r²SCAN predicts that Pd2CuZn5 (I4/mmm) has a DOS at E_F of 0.28 per eV per atom.

r²SCAN predicts that Y5CuIn4 (P4/mmm) has a number of electrons in occupied 4d states per Y atom of 2.1, an Y 4d-band center vs. E_F (occupied states) of -1.95 eV, a number of electrons in occupied 3d states per Cu atom of 9.7, a Cu 3d-band center vs. E_F (occupied states) of -3.14 eV, a number of electrons in occupied 5s states per In atom of 1.2 and an In 5s-band center vs. E_F (occupied states) of -5.83 eV.

r²SCAN predicts that NbSbO5 (C2/c) has a volume per atom of 12.2 A^3/atom.

r2SCAN+U predicts that Ba3CrPu2O9 (P3m1) has a nearest-neighbour bond length d(Cr–O) of 1.99 Å, a nearest-neighbour bond length d(Pu–O) of 2.13 Å and a nearest-neighbour bond length d(Ba–O) of 2.93 Å.

r²SCAN predicts that Ca6MgAg5 (P2/m) has a volume per atom of 25.9 A^3/atom.

r²SCAN predicts that Zr3Cu2AuAl3 (P-62m) has a G of 77.4 GPa, a modulus of elasticity of 195 GPa, a Poisson's ratio (μ) of 0.26, a density ρ of 7.27 g/cc, an incompressibility K of 135 GPa and a universal elastic anisotropy (A_U) of 0.30.

r²SCAN predicts that ScTi3Ga3 (P63/m) has a formation energy per atom of -0.45 eV per atom.

r²SCAN predicts that Hf4SbAsP2 (P-6m2) has a 400–700 nm absorption cross section per volume of a sphere in water in the small-particle limit of 14 μm²/μm³ and a 700–1350 nm absorption cross section per volume of a sphere in water in the small-particle limit of 5.3 μm²/μm³.

r²SCAN gives ScFe2NiC (P4/mmm) (remark: metallic, and in good metals electrons carry most of the heat) a bulk/shear modulus ratio of 2.23, a longitudinal sound velocity v_L of 6.23 km s⁻¹, a transverse wave speed c_T of 3.30 km s⁻¹, a Debye sound velocity v_D of 3.69 km s⁻¹, a Debye temperature (Θ_D) of 483 K and a minimum lattice contribution to the thermal conductivity of 1.4 W m-1 K-1.

r²SCAN gives Hf3Zr2Mn (Cmmm) an optical reflectivity R at 450 nm of 56 %, an optical reflectivity R at 550 nm of 54 %, an optical reflectivity R at 633 nm of 55 % and an optical reflectivity R at 650 nm of 55 %.

r2SCAN+U gives Na3GaCr2O6 (C2/m) a number of electrons in occupied 2p states per O atom of 5.1 and a DOS-weighted average of E − E_VBM over occupied O 2p states of -2.91 eV.

r2SCAN+rVV10 shifted to the HSE06 gap predicts that C12H16INO2S (P21) has a RI (long-wavelength limit) of 1.74, an electronic contribution to the dielectric constant of 3.04, a refractive index n (λ = 589 nm) of 1.78, a birefringence in the long-wavelength limit of 0.124, a Δn at 589 nm of 0.141 and an Abbe coefficient of 30.

r²SCAN gives LuCr2Si2 (I4/mmm) a DOS at E_F of 0.43 per eV per atom.

r²SCAN gives Hf2Ni9Cu (P4/mmm) a nearest-neighbour bond length d(Ni–Cu) of 2.47 Å, a shortest Ni–Ni distance of 2.47 Å and a nearest-neighbour bond length d(Hf–Ni) of 2.59 Å.

r²SCAN gives La6MnSn2S14 (P3) a CBM effective mass of 3.40 m₀.

r²SCAN predicts that Mn3Ge (I4mm) has a calculated band gap of 0.00 eV. In experiments on Mn3Ge (phase not stated), the band gap is 0 eV (a metal, no gap).